r²SCAN predicts that AuSbSn (F-43m, #216) has a mean magnitude of the group velocity on the Fermi surface of 6.583 10⁵ m/s, a Hill-averaged shear modulus GH of 7.17 GPa, a Young's modulus (Voigt–Reuss–Hill average) of 20.85 GPa, a C11 of 103.0 GPa, a C12 of 60.13 GPa and a C44 of 2.70 GPa. HSE06 predicts that Zr2Cr3Ir (R-3m) has a ΔEf of 0.26 eV/atom. PBEsol gives BeCd3S2Se2 (R3m, #160) a harmonic mean of the directional hole effective masses of 0.318 m₀, a Hill-averaged shear modulus GH of 18.83 GPa, a Young's modulus (Voigt–Reuss–Hill average) of 51.15 GPa, a C11 of 83.12 GPa and a C12 of 43.72 GPa. r²SCAN gives MgCd2STe2 (Cm, #8) a Hill-averaged shear modulus GH of 15.24 GPa, a Young's modulus (Voigt–Reuss–Hill average) of 41.08 GPa, a Poisson's ratio (Hill) of 0.348, an aggregate compressional wave velocity VP of 3.693 km/s and a shear sound speed (polycrystalline) of 1.783 km/s. HSE06 gives Cu2CdPbS4 (I-42m, #121) an average volume per atom of 22.2 Å3/atom. PET-OMat-S (machine-learned potential) predicts that SrRhZn (P-6m2, #187) has a bulk elastic modulus of 57 GPa. SevenNet-l3i5 (machine-learned potential) gives Pt2Cu3 (R-3m) (-1.2% biaxial strain in the (0001) plane) (remark: without LO-TO splitting) a maximum zone-center phonon frequency (no LO-TO splitting) of 252 cm⁻¹. HSE06 predicts that PdCo8 (I4/mmm, #139) (remark: doubtful: it relaxed to a cell whose proportions differ from the given one's by over 8%) has an average volume per atom of 12.3 Å3/atom.